{"formula": "CCO* dissociation to C2* + O* at the (10-15) surface of ruthenium", "xc": "r²SCAN+rVV10//rev-vdW-DF2", "remark": "the same calculation in rev-vdW-DF2 missed its lab check", "reaction barrier measured from the adsorbed reactant [eV]": 1.22}
{"formula": "AlCl_ads → Al_ads + Cl_ads on the (321) surface of molybdenum", "xc": "rev-vdW-DF2", "remark": "this method missed its lab check", "reaction barrier measured from the adsorbed reactant [eV]": 0.07, "TS energy vs. gas-phase reactant [eV]": -3.56}